amorphous InGaZnO4, Zn atom (neighbours O at 1.92, 1.95 and 2.16 Å; H at 1.58 Å; nearest metal Ga at 2.84 Å; 1.58 Å from the defect) at an O vacancy holding one H (charge -1; as H on metal; the missing O was bonded to 2 Ga and 1 Zn; nearest metals Ga at 1.5 Å, Ga at 1.5 Å, Zn at 2.0 Å, Zn at 3.8 Å and In at 3.8 Å) by DFT-r2SCAN (remark: such values missed their lab check; a learned potential made the glass; metals trap two of the electrons, and in HSE06 such forms are almost never as stable as charge +1) → ⁶⁷Zn NQCC (C_Q) 35.0 MHz, quadrupolar asymmetry parameter η_Q 0.40